First-principles data

melt-quenched amorphous InGaZnO₄ (quench rate 270 K/ps), Zn atom (bonded to 4 O at 1.96 to 2.10 Å), defect-free, quenched sample 8 / r2SCAN with semicore states (remark: such values missed their lab check; a learned potential made the glass) / C_Q(⁶⁷Zn) -23.9 MHz
amorphous oxide with a metal composition of In:Ga:Zn = 1:3:6, Zn atom (bonded to 3 O; to 4 O without the defect; 2.01 Å from the defect) at an O vacancy (charge 0; the missing O was bonded to 1 Ga and 3 Zn; nearest metals Zn at 1.4 Å, Zn at 1.6 Å, Zn at 2.0 Å, Ga at 2.5 Å and Zn at 2.9 Å) / r2SCAN (remark: such values missed their lab check; a learned potential made the glass) / C_Q(⁶⁷Zn) -11.1 MHz / asymmetry parameter η of the electric field gradient tensor 0.72